DFT results

compound	space group	case	functional	remark	result
the gas-phase dissociation SiMe2(OSiH3) → SiMe(OSiH3) + CH3	-	-	CCSD(T)//ωB97X-D3(BJ)	not checked against measurements	D_0 2.27 eV
Ru(cyclo[C(C(CH3)2)CHCHC(CH3)CHCH]) adsorbed on Ru(0001)	-	-	r2SCAN+rVV10//rev-vdW-DF2	the same calculation in rev-vdW-DF2 missed its lab check	reaction energy of formation from solid ruthenium, gaseous CH4 and gaseous H2 8.45 eV
InGaZnO4 (amorphous, low density, 4.75 g/cm³)	-	O atom (bonded to 3 In and 1 Ga; 3.05 Å from the defect) at interstitial H (charge -1; as a hydroxyl; nearest metals Ga at 2.4 Å, Zn at 2.5 Å, In at 2.5 Å, Zn at 3.0 Å and In at 3.0 Å)	HSE06 on r2SCAN geometries	such values missed their lab check; a learned potential made the glass; it may ionize in a larger cell; metals trap two of the electrons, and in HSE06 such forms are almost never as stable as charge +1	NQCC C_Q for ¹⁷O -3.19 MHz
aluminum–silicon co-doped tetragonal HfO2 (P42/nmc), on 6.25% and 3.12% of cation sites respectively, with 1.56% of O sites vacant as compensation	-	unstressed, disorder represented by a single Hf29Al2SiO63 quasirandom cell	HSE06 on r2SCAN+rVV10 geometries	not checked against measurements; the tetragonal cell is distorted, and is tetragonal only on average	HOMO offset relative to the polar orthorhombic Pca2_1 phase, with levels aligned at the anions 0.09 eV; CBM relative to the polar Pca21 phase's CBM, anion-aligned 0.60 eV
Ru_1 on clean TiC(100)	-	-	r2SCAN+rVV10	-	minimum adatom–C distance at the TS of the lowest-barrier hop 1.86 angstrom; vertical distance above the clean surface's outermost atom at the saddle of the minimum-barrier hop 1.75 angstrom; q_Bader at the saddle point of the easiest hop -0.03 e; absolute value of the Hirshfeld-projected spin moment on the adatom, easiest-hop TS 1.92 Bohr magnetons
aluminium nitride	-	V_N–Ge_Al, ground-state configuration in each charge state	DD-r2SCAN	not checked against measurements	charge-state transition level (2+/+) referenced to the VBM 3.47 eV; pressure coefficient of ε(+2/+1) − EV -6 meV/GPa; pressure coefficient of EC − ε(+2/+1) 50 meV/GPa
organosilicate glass (SiCOH) with CH3/Si = 1/3 (Si30C10O55H30 model)	-	one CH4 molecule, deepest energy well in a single cell, centered 2.38 Å from the closest atom of the undisturbed matrix, with a closest H–H contact of 2.27 Å	PBE0-D3(BJ) on r2SCAN+rVV10 geometries	not checked against measurements; the glass is a bond-switching model	solution energy (relative to the free gas, negative if bound) -0.28 eV
a-In–Ga–Zn–O with cation ratio In:Ga:Zn = 5:1:6	-	O atom (bonded to 1 In, 1 Ga and 2 Zn at 1.82 to 2.32 Å), no defects, quench #1	HSE06 on r2SCAN geometries	such values missed their lab check; a learned potential made the glass	NQCC C_Q for ¹⁷O -2.33 MHz
the reaction SiH2F* → SiHF* + H* on Si-terminated NbSi2(10-12)	-	-	harmonic transition-state theory on r2SCAN+rVV10//rev-vdW-DF2	the same calculation in rev-vdW-DF2 missed its lab check on barriers; further bonds break past the saddle	log10 of the forward rate coefficient in s⁻¹ at 200 °C 12.4; log10 of the forward rate coefficient in s⁻¹ at 300 °C 12.5; log10 of the forward rate coefficient in s⁻¹ at 400 °C 12.6
a shorted capacitor of tetragonal (P4mm) PbTiO3 (001) between Pd(001) electrodes	-	17 cation planes thick, ending in PbO, fcc Pd strained to fit the film, abrupt single-domain model	r2SCAN+rVV10	this method missed its lab check; includes any change in the interface's bonding	switching-induced shift of the electron injection barrier (P away from minus toward the electrode) 0.79 eV; thick-film-scaled ΔΦB for electrons (P away from electrode − P toward electrode) 0.90 eV; eff. screening length 0.043 angstrom
SiO2/Si(111)	-	O atom (bonded to 2 Si at 1.60 to 1.65 Å with an angle of 151°; 3.9 Å from the defect's centre; 0.9 Å into the amorphous SiO2 from the interface) at a Si dangling bond (backed by three Si, a centre of the Pb family) (charge 0; spin moment 1 μB; 0.8 Å into the Si from the interface) in a stack	PBEsol ΔSCF on HSE06 geometries	atoms' shifts narrowly missed their lab check; one small model of the interface; the mean of any spin-split line	O 1s BE shift (reference: mean peak position inside the amorphous SiO2, defect absent) -0.93 eV
gas-phase reaction BH2(NEtMe) → BH + HNEtMe	-	-	transition-state theory on r2SCAN-D4//PBE0-D3(BJ)	not checked against measurements; the saddle lies below the separated products; the program warned about an electronic state	log10 of the first-order rate coefficient at the high-pressure limit, in s⁻¹, at 200 °C -40.4; log10 of the first-order rate coefficient at the high-pressure limit, in s⁻¹, at 300 °C -30.2; log10 of the first-order rate coefficient at the high-pressure limit, in s⁻¹, at 400 °C -23.1
beta-gallium sesquioxide	-	Cu_i center	DD-RSH-CAM	a lower state may be missing; less sure for a partly filled d or f shell; the carriers may be the host's own; a charge may not be stable; the host's gap may be too wide; this method missed its lab check	charge-state transition level (3+/2+) referenced to the VBM 1.00 eV; charge-state transition level (3+/2+) under the CBM 4.75 eV
Cu native-oxide surrogate, Cu2O(100) with 5.6 bridging OH per square nanometer	-	reaction Mo(C6H6)2 → C12H11Mo* + H* (by C-H scission), 1.43 nm² supercell, gas pressure 10 Pa	transition-state theory on r2SCAN+rVV10	this method missed its lab check on sticking probabilities; a lower path may exist; a structure isn't fully relaxed	log10(r_fwd / s⁻¹) per site at 250 °C, reverse reaction neglected -5.4
m-HfO2 (001) slab in vacuum (P21/c, 6 cation layers)	-	bare slab, in-plane cell relaxed, areas from the unrelaxed cell	r2SCAN+rVV10	not checked against measurements	distance between cation planes 1 and 2, counting inward from the surface (average of top and bottom faces) 2.597 angstrom; distance between cation planes 2 and 3, counting inward from the surface (average of top and bottom faces) 2.704 angstrom; distance between cation planes 3 and 4, counting inward from the surface (average of top and bottom faces) 2.616 angstrom
the gas-phase dissociation RhBr(CO)3 → RhBr(CO)2 + CO	-	-	r2SCAN-D4//ωB97X-D3(BJ)	not checked against measurements	D_0 1.47 eV
an O vacancy in amorphous In-Ga-Zn oxide (In:Ga:Zn = 1:3:6)	-	154-atom sample no. 7	DD-PBE0	a learned potential made the glass; not checked against measurements	percolation barrier for migration, referenced to the deepest site, charge +2 1.94 eV
dissociation of adsorbed C2H2 into 2 adsorbed CH on Cu(111)	-	-	rev-vdW-DF2	this method missed its lab check; the saddle has no imaginary mode on a rigid slab	activation barrier relative to the adsorbed reactant 2.08 eV; TS energy vs. gas-phase reactant 0.61 eV
NiSbSe	P213	r2SCAN structure	LAK + Boltzmann transport with a constant mean free path	not checked against measurements	orbital magnetoresistance with the field perpendicular to the current (three-axis average, field × mean free path = 100 T nm) 1.1 %; orbital magnetoresistance with the field perpendicular to the current (three-axis average, field × mean free path = 1000 T nm) 50 %; longitudinal orbital magnetoresistance Δρ/ρ at Bℓ = 100 T nm, averaged over three axes 0.73 %; longitudinal orbital magnetoresistance Δρ/ρ at Bℓ = 1000 T nm, averaged over three axes 24 %
extra carbon atom in an interstitial position near the SiO2/SiC(11-20) boundary (4H polytype)	-	amorphous SiO2 side of interface 1, depth 2.2 Å, bound to 1 O and 1 Si in the +2 charge state, 1 O and 2 Si in the -2 state	HSE06	one site in one model; one charge is only metastable; includes a wider rearrangement of the stack; the defect moves or rebonds away from this site; this method missed its lab check	Et − Ev (+2/+1), 4H-SiC -0.26 eV; ε(+2/+1) relative to the conduction band minimum of 4H-SiC, measured downward 3.39 eV; (+2/+1) charge transition level above the a-SiO2 VBM 2.10 eV; E_CBM(a-SiO2) − ε(+2/+1) 5.37 eV
gaseous MoCl(NMe2)	-	name: chloro(dimethylamido)molybdenum	r2SCAN-D4//ωB97X-D3(BJ)	not checked against measurements; a ground state's spin is unsure	EA_ad 1.01 eV; anion vertical detachment energy 1.28 eV
elemental silicon	-	Cu_i–In_Si, ground-state configuration in each charge state	r²SCAN	-	lowest principal value of the force dipole tensor at defect charge q = 0 (positive when it dilates the crystal) 9.4 eV; second-largest principal component of the elastic dipole tensor for charge state 0 (positive if the defect expands the lattice) 10.2 eV; P1 in the 0 charge state (elastic dipole principal values ordered P1 ≥ P2 ≥ P3, positive for dilatation of the crystal) 10.3 eV
CH3NCH(ads) → CH3N(ads) + CH(ads) on Al3Ti(110) with Al termination	-	-	r2SCAN+rVV10//rev-vdW-DF2	not checked against measurements	ΔE of reaction with adsorbates at infinite separation -1.11 eV
gas-phase reaction GeMeCl3 → GeCl3 + Me	-	-	a collision-limit estimate on CCSD(T)//PBE0-D3(BJ)	not checked against measurements	log10 of the upper-bound first-order rate constant (s⁻¹) in the high-pressure limit at 200 °C -18.6; log10 of the upper-bound first-order rate constant (s⁻¹) in the high-pressure limit at 300 °C -12.2; log10 of the upper-bound first-order rate constant (s⁻¹) in the high-pressure limit at 400 °C -7.6